| Crystal | Space group | Method | Result |
|---|---|---|---|
| Pd7InGa2 | I4/mmm, tetragonal | r²SCAN | Im ε_inter at ħω = 3 eV 11; Im ε_inter at ħω = 5 eV 5.3 |
| FePtAl2 | Fm-3m | r²SCAN | Im ε_inter at ħω = 3 eV 7.7; Im ε_inter at ħω = 5 eV 8.1 |
| Sr2Eu2Bi2O | I4/mmm, tetragonal | r²SCAN+rVV10 | Im ε_inter at ħω = 3 eV 11; Im ε_inter at ħω = 5 eV 7.6 |
| ThCd2Pb | P4/mmm, tetragonal | r²SCAN | Im ε_inter at ħω = 0.5 eV 70; Im ε_inter at ħω = 0.75 eV 52; Im ε_inter at ħω = 1 eV 35; Im ε_inter at ħω = 1.25 eV 31; Im ε_inter at ħω = 1.5 eV 25; Im ε_inter at ħω = 2 eV 13 |
| FeNiZn2 | P4/mmm, tetragonal | r²SCAN | Im ε_inter at ħω = 0.5 eV 52; Im ε_inter at ħω = 0.75 eV 38; Im ε_inter at ħω = 1 eV 23; Im ε_inter at ħω = 1.25 eV 19; Im ε_inter at ħω = 1.5 eV 17; Im ε_inter at ħω = 2 eV 17 |
| Sc3WC3 | Cmcm | r²SCAN | Im ε_inter at ħω = 3 eV 9.1; Im ε_inter at ħω = 5 eV 8.6 |
| Ca7In3N2 | Cmmm, orthorhombic | r²SCAN | Im ε_inter at ħω = 3 eV 12; Im ε_inter at ħω = 5 eV 4.5 |
| Sr2Pd4In3Sb | P-4m2, tetragonal | r²SCAN | Im ε_inter at ħω = 3 eV 5.0; Im ε_inter at ħω = 5 eV 5.6 |
| LaZn6Ga2 | P4/mmm | r²SCAN | Im ε_inter at ħω = 0.5 eV 45; Im ε_inter at ħω = 0.75 eV 45; Im ε_inter at ħω = 1 eV 45; Im ε_inter at ħω = 1.25 eV 44; Im ε_inter at ħω = 1.5 eV 40; Im ε_inter at ħω = 2 eV 33 |
| Y2CoNiGe4 | Amm2, orthorhombic | r²SCAN | Im ε_inter at ħω = 0.5 eV 42; Im ε_inter at ħω = 0.75 eV 31; Im ε_inter at ħω = 1 eV 22; Im ε_inter at ħω = 1.25 eV 18; Im ε_inter at ħω = 1.5 eV 14; Im ε_inter at ħω = 2 eV 14 |
| YSn5 | Pmmn, orthorhombic | r²SCAN | Im ε_inter at ħω = 3 eV 15; Im ε_inter at ħω = 5 eV 4.4 |
| Ca2TiPt4Si3 | P-4m2 | r²SCAN | Im ε_inter at ħω = 0.5 eV 64; Im ε_inter at ħω = 0.75 eV 36; Im ε_inter at ħω = 1 eV 21; Im ε_inter at ħω = 1.25 eV 18; Im ε_inter at ħω = 1.5 eV 20; Im ε_inter at ħω = 2 eV 17 |
| Zr4ZnAlN2 | P-6m2, hexagonal | r²SCAN | Im ε_inter at ħω = 3 eV 13; Im ε_inter at ħω = 5 eV 6.8 |
| MgIr7 | Fm-3m, cubic | r²SCAN | Im ε_inter at ħω = 0.5 eV 170; Im ε_inter at ħω = 0.75 eV 106; Im ε_inter at ħω = 1 eV 58; Im ε_inter at ħω = 1.25 eV 49; Im ε_inter at ħω = 1.5 eV 40; Im ε_inter at ħω = 2 eV 29 |
| LaYIn4 | F-43m, cubic | r²SCAN | Im ε_inter at ħω = 3 eV 22; Im ε_inter at ħω = 5 eV 6.1 |
| ScPtSi | P-62m, hexagonal | r²SCAN | Im ε_inter at ħω = 0.5 eV 37; Im ε_inter at ħω = 0.75 eV 17; Im ε_inter at ħω = 1 eV 13; Im ε_inter at ħω = 1.25 eV 14; Im ε_inter at ħω = 1.5 eV 16; Im ε_inter at ħω = 2 eV 14 |
| Nb6MnSn | Pm-3, cubic | r²SCAN | Im ε_inter at ħω = 3 eV 16; Im ε_inter at ħω = 5 eV 10 |
| Cu8In3Sn | P3m1 | r²SCAN | Im ε_inter at ħω = 0.5 eV 73; Im ε_inter at ħω = 0.75 eV 50; Im ε_inter at ħω = 1 eV 52; Im ε_inter at ħω = 1.25 eV 64; Im ε_inter at ħω = 1.5 eV 43; Im ε_inter at ħω = 2 eV 20 |
| CaRhZnGe2 | I-4m2 | r²SCAN | Im ε_inter at ħω = 3 eV 14; Im ε_inter at ħω = 5 eV 7.6 |
| YHfIr | Pnma, orthorhombic | r²SCAN | Im ε_inter at ħω = 0.5 eV 66; Im ε_inter at ħω = 0.75 eV 36; Im ε_inter at ħω = 1 eV 21; Im ε_inter at ħω = 1.25 eV 17; Im ε_inter at ħω = 1.5 eV 17; Im ε_inter at ħω = 2 eV 16 |
| Pd2AgZn3 | P4/mmm, tetragonal | r²SCAN | Im ε_inter at ħω = 0.5 eV 67; Im ε_inter at ħω = 0.75 eV 36; Im ε_inter at ħω = 1 eV 19; Im ε_inter at ħω = 1.25 eV 9.9; Im ε_inter at ħω = 1.5 eV 6.8; Im ε_inter at ħω = 2 eV 4.7 |
| La4AuGaO | Cmcm | r²SCAN | Im ε_inter at ħω = 0.5 eV 46; Im ε_inter at ħω = 0.75 eV 41; Im ε_inter at ħω = 1 eV 36; Im ε_inter at ħω = 1.25 eV 34; Im ε_inter at ħω = 1.5 eV 24; Im ε_inter at ħω = 2 eV 17 |
| CoNiP6 | C2/m | r²SCAN | Im ε_inter at ħω = 0.5 eV 27; Im ε_inter at ħω = 0.75 eV 11; Im ε_inter at ħω = 1 eV 8.0; Im ε_inter at ħω = 1.25 eV 6.8; Im ε_inter at ħω = 1.5 eV 6.5; Im ε_inter at ħω = 2 eV 11 |
| Ni2CuZn8 | C2/m, monoclinic | r²SCAN | Im ε_inter at ħω = 0.5 eV 79; Im ε_inter at ħω = 0.75 eV 43; Im ε_inter at ħω = 1 eV 24; Im ε_inter at ħω = 1.25 eV 18; Im ε_inter at ħω = 1.5 eV 18; Im ε_inter at ħω = 2 eV 21 |
| YPt6Al | P4/mmm, tetragonal | r²SCAN | Im ε_inter at ħω = 0.5 eV 23; Im ε_inter at ħω = 0.75 eV 31; Im ε_inter at ħω = 1 eV 34; Im ε_inter at ħω = 1.25 eV 35; Im ε_inter at ħω = 1.5 eV 29; Im ε_inter at ħω = 2 eV 26 |
| La4ZnGa3 | I4/mmm, tetragonal | r²SCAN | Im ε_inter at ħω = 3 eV 10; Im ε_inter at ħω = 5 eV 7.1 |
| LaSnSe | I4/mmm, tetragonal | r²SCAN+rVV10 | Im ε_inter at ħω = 3 eV 10; Im ε_inter at ħω = 5 eV 7.4 |
| MoRh2Zn | P4/mmm | r²SCAN | Im ε_inter at ħω = 3 eV 20; Im ε_inter at ħω = 5 eV 8.1 |
| SrLaPt2Ge4 | Amm2, orthorhombic | r²SCAN | Im ε_inter at ħω = 0.5 eV 58; Im ε_inter at ħω = 0.75 eV 33; Im ε_inter at ħω = 1 eV 25; Im ε_inter at ħω = 1.25 eV 18; Im ε_inter at ħω = 1.5 eV 14; Im ε_inter at ħω = 2 eV 13 |
| Ba2Cu2Zn15 | R-3m | r²SCAN | Im ε_inter at ħω = 0.5 eV 131; Im ε_inter at ħω = 0.75 eV 73; Im ε_inter at ħω = 1 eV 51; Im ε_inter at ħω = 1.25 eV 41; Im ε_inter at ħω = 1.5 eV 33; Im ε_inter at ħω = 2 eV 25 |
| BaSc2Bi2O | P4/mmm, tetragonal | r²SCAN+rVV10 | Im ε_inter at ħω = 0.5 eV 8.9; Im ε_inter at ħω = 0.75 eV 11; Im ε_inter at ħω = 1 eV 9.6; Im ε_inter at ħω = 1.25 eV 9.4; Im ε_inter at ħω = 1.5 eV 8.0; Im ε_inter at ħω = 2 eV 9.1 |
| Li8Zn2Ge3 | R-3c, rhombohedral | r²SCAN | Im ε_inter at ħω = 0.5 eV 3.6; Im ε_inter at ħω = 0.75 eV 1.3; Im ε_inter at ħω = 1 eV 0.98; Im ε_inter at ħω = 1.25 eV 2.9; Im ε_inter at ħω = 1.5 eV 5.9; Im ε_inter at ħω = 2 eV 9.7 |